| formula | symmetry | system | functional | result |
|---|---|---|---|---|
| antiperovskite Ca3SnO | Pm-3m | (110) face | DFT (r2SCAN) | ionization energy 1.87 eV |
| Li2ZnGeS4 | Pc | Ga on Ge's site | the study of a defect (r²SCAN, against HSE06's band edges, with one trapped carrier's self-interaction removed) | defect's formation energy in mid-gap, under the growth that favours it 0.11 eV |